Computed values

We ran SevenNet-l3i5 (machine-learned potential) on Fe4CoPd2Ni (I4/mmm) and found that its elastic constant C44 is 65.32 GPa, its Poisson's ratio (Hill average) is 0.375, its longitudinal speed of sound in a polycrystal is 4.805 km/s, its transverse speed of sound in a polycrystal is 2.152 km/s and its elastic Debye temperature is 311.0 K.
When MnPt4Cu3 (Pmmm, #47) is calculated with BEEF-vdW, the net moment is 0.5 μB/atom.
We ran r2SCAN meta-GGA on Mg3Zn3S2Se4 (P3m1, #156) and found that its volume is 23 Å³/atom.
When Cd2Hg2SeTe3 (Fmm2, #42) is calculated with r2SCAN meta-GGA, the energy of formation is -0.4 eV/atom.
When hexagonal close-packed Rh is calculated with DFT (PBEsol) (remark: without LO-TO splitting), the top optical phonon is 253 cm-1.
We ran HISS on C10H12P2O8S2 (P-1, #2) and found that its calculated band gap is 4.5 eV.
When Sc2NbSb (P4/mmm, #123) is calculated with DFT-LDA (remark: doubtful: it includes the strain energy of another functional's geometry), the energy of formation is -0.4 eV/atom.
We ran HSE06+BSE on AgGa2PSe2 (I-4m2) and found that its median energy of the optical transitions is 4.433 eV.
We ran DFT (PBEsol) on MnAu4Cd3 (I4/mmm) and found that its density of states within about 0.2 eV of the Fermi level is 0.282 states/eV per atom, its spin polarisation near the Fermi level is -5.89 %, its largest spin moment on one atom is 3.887 μB, its magnetocrystalline anisotropy (positive for an easy axis) is -0.219 meV/atom, its magnetocrystalline anisotropy per volume (positive for an easy axis) is -1.984 MJ/m³ and its orbital moment of the most magnetic element is -0.011 μB.
We ran DFT-LDA on CuInHf2O6 (R3) (remark: doubtful: it includes the strain energy of another functional's geometry) and found that its energy of formation is -2.8 eV/atom.
We ran r2SCAN meta-GGA on In3As2Sb (P31m, #157) and found that its density is 5.557 g/cm³, its mean distance to the nearest neighbour is 2.675 Å, its lattice constant a is 7.648 Å, its lattice constant c is 7.268 Å and its mean distance from the In site to its 4 nearest neighbours is 2.713 Å.
We ran rev-vdW-DF2 on Ti2NbMoS8 (Pmm2, #25) (uniaxial strain ∥ [100]: -2%) and found that its volume is 18 Å³/atom.
When Mo3WTe8 (Imm2, #44) (uniaxial strain ∥ [100]: -2.4%) is calculated with rev-vdW-DF2, the volume is 25 Å³/atom.
We ran DFT (PBEsol) on HfZr3SiO10 (R3m, #160) (cell parameters taken from HfZr3TiO10) and found that its calculated smallest direct gap is 2.513 eV.
When LiNbO3 (C2/m, #12) is calculated with RS-DDH, the calculated smallest direct gap is 5.104 eV. Experiment gives LiNbO3 (R3c) a smallest direct gap of 3.9 eV (single crystal, 298 K, direct transition).
We ran PET-MAD-S 1.6+D3(BJ) (machine-learned potential) on BiSb3As4Se4 (Cm, #8) and found that its volume is 26 Å³/atom.